Computed values

Within DFT-r2SCAN, ordered Ge2.5Si0.5N4 (space group R-3m) (-3.6% uniaxial strain along [1-100], other dimensions held) is found to have an average nearest-neighbor distance ⟨dNN⟩ of 1.879 Å, a shortest Ge–neighbor distance in the first coordination shell of 1.845 Å and a maximum first-shell bond length around germanium of 1.979 Å.
Al2PAs (space group R3m) (on the lattice of Ga2PAs) was studied in DFT-PBE, where its average nearest-neighbor distance ⟨dNN⟩ equals 2.418 Å and its mean distance between the aluminum site and the 4 closest atoms equals 2.436 Å.
Within DFT-PBEsol, V2AsPO8 (space group I-4) (on the lattice of Al2AsPO8) is found to have an average nearest-neighbor distance ⟨dNN⟩ of 1.676 Å and a mean distance between the vanadium site and the 4 closest atoms of 1.873 Å.
Within DFT-PBEsol, PbZn5S6 (space group P3m1) (on the lattice of HgZn5S6) is found to have an average nearest-neighbor distance ⟨dNN⟩ of 2.328 Å and a mean distance between the lead site and the 4 closest atoms of 2.734 Å.